First-principles data

bare anatase TiO2(101), surface Ti atom (bonded to 5 O, and to F of the adsorbate; 0.6 Å below the adsorbate-free surface's top heavy atom) beside reacted ClF3 (split into ClF2 (on O) and F (on Ti)), coverage 0.86 per nm² | r2SCAN on r2SCAN+rVV10 geometries (remark: other products may be lower) | ground-state Bader charge of Ti: 2.36 e
TiN(111), with a full layer of NH in the places of the next N, Ti atom (in C9H21O3Ti; bonded to 3 O, and to N of the surface) of the adsorbed product of the step N-H* + Ti(OiPr)4 → N-Ti(OiPr)3* + iPrOH, coverage 1.08 per nm² | r2SCAN on r2SCAN+rVV10 geometries (remark: an idealized termination; the product may have lower forms) | ground-state Bader charge of Ti: 2.16 e | atoms-in-molecules (AIM) charge on Ti with the core vacancy present and its charge counted: 1.83 e | adsorbate's uptake of Bader electrons in response to core ionisation (overstates the charge transfer): 1.15